DFT results

Crystal & Space group & Case & Theory & Computed minimum direct band gap [eV] \\
\hline
LiAg3I4 & I-42m & +2% biaxial strain in the (001) plane & HSE06 & 3.030 \\